Computed values

r2SCAN+D3(BJ) gives monoclinic MoNb2Te6 (space group C2/m) (+0.5% equibiaxial strain in (100)) an E_strain of 0.232 meV atom⁻¹ and an average in-plane stress (σxx + σyy)/2 (tensile > 0) of 0.396 GPa.
LDA predicts that rhombohedral BiCsSSe (space group R3m) (-1.6% equibiaxial strain in (0001)) has an E_strain of 3.428 meV atom⁻¹ and an average in-plane stress (σxx + σyy)/2 (tensile > 0) of -1.115 GPa.
r2SCAN gives orthorhombic copper silver sulfide (AgCuS) (space group Cmcm) (-3% equibiaxial strain in (001)) an E_strain of 18.31 meV atom⁻¹ and an average in-plane stress (σxx + σyy)/2 (tensile > 0) of -5.583 GPa.
PET-OMAD-S (machine-learned potential) gives orthorhombic AlAs2Ga4Sb3 (space group Imm2) (-2% equibiaxial strain in (100)) an E_strain of 7.580 meV atom⁻¹ and an average in-plane stress (σxx + σyy)/2 (tensile > 0) of -2.319 GPa.
PBEsol predicts that hexagonal Co3V (space group P6_3/mmc) (-3% equibiaxial strain in (0001)) has an E_strain of 40.35 meV atom⁻¹ and an average in-plane stress (σxx + σyy)/2 (tensile > 0) of -22.18 GPa.
PBEsol predicts that Zr4NbCN4 (space group R3m) (+2.4% biaxial strain in the (0001) plane) has an E_strain of 20.34 meV atom⁻¹ and an average in-plane stress (σxx + σyy)/2 (tensile > 0) of 11.28 GPa.
r2SCAN gives NaBiS2 (space group I41/amd) (+1% uniaxial strain along [110], other dimensions held) an E_strain of 0.733 meV atom⁻¹ and a uniaxial tensile stress (negative in compression) of 1.074 GPa.
CHGNet 0.3.0 (machine-learned potential) gives tetragonal Ru5Si4Zr (space group P4/mmm) ([001]–[100] shear strain: +1.12%) an E_strain of 0.098 meV atom⁻¹ and a shear component of the stress tensor of 0.220 GPa.
PET-OMat-S (machine-learned potential) predicts that cubic Co3CrS4 (space group P-43m) (+1% equibiaxial strain in (001)) has an E_strain of 1.361 meV atom⁻¹ and an average in-plane stress (σxx + σyy)/2 (tensile > 0) of 1.232 GPa.
r2SCAN predicts that rhombohedral CsCuRb4Sb2 (space group R-3m) ([0001]–[1-100] shear strain: +2.25%) has an E_strain of 0.104 meV atom⁻¹ and a shear component of the stress tensor of 0.039 GPa.
MACE-MPA-0 (machine-learned potential) gives rhombohedral Ta2W3 (space group R-3m) (-3% uniaxial strain parallel to [0001]) an E_strain of 14.05 meV atom⁻¹ and a uniaxial tensile stress (negative in compression) of -9.205 GPa.
r2SCAN+D3(BJ) gives monoclinic PtS4Zr (space group P2/m) ([001] axis strained by +1%, remaining dimensions unchanged) an E_strain of 0.646 meV atom⁻¹ and a uniaxial tensile stress (negative in compression) of 0.997 GPa.
rev-vdW-DF2 gives monoclinic GeS2Se2Sn (space group Cm) (+2% equibiaxial strain in (100)) an E_strain of 7.099 meV atom⁻¹ and an average in-plane stress (σxx + σyy)/2 (tensile > 0) of 2.432 GPa.
rVV10 gives rhombohedral carbon (C) (space group R-3m) (-1% uniaxial strain parallel to [0001]) an E_strain of 0.126 meV atom⁻¹ and a uniaxial tensile stress (negative in compression) of -0.456 GPa.
PBEsol gives cubic nickel monoxide (+1.6% equibiaxial strain in (001)) (remark: not the ground state; doubtful) an E_strain of 3.096 meV atom⁻¹ and an average in-plane stress (σxx + σyy)/2 (tensile > 0) of 3.687 GPa.
MACE-MPA-0 (machine-learned potential) gives Ta5Mn3 (space group P4/mmm) (+2.25% uniaxial strain along [001], other dimensions held) an E_strain of 8.630 meV atom⁻¹ and a uniaxial tensile stress (negative in compression) of 7.713 GPa.